Computed values

1. Pt(CH₂CHCH₂)₂ + HI → Pt(CH₂CHCH₂)I + CH₃CHCH₂ (gas-phase protonolysis): ωB97X-D3(BJ) r(Pt–I) for the bond formed in the first product 2.51 Å, Pt–I Mayer bond order in the first product (new bond) 1.02, q_Hirshfeld(Pt) in product 1 0.20 e, interatomic distance R(H-C) of the newly created bond in the second product 1.10 Å, MBO of the newly formed H–C bond in product 2 0.96